First-principles data

| Crystal | System | Method | Remark | Electronic energy of the triplet relative to the quintet [eV] |
|---|---|---|---|---|
| gaseous FeH2(CO) | name: carbonyldihydridoiron | ωB97M-V//ωB97X-D3(BJ) | a ground state's spin is unsure | 0.22 |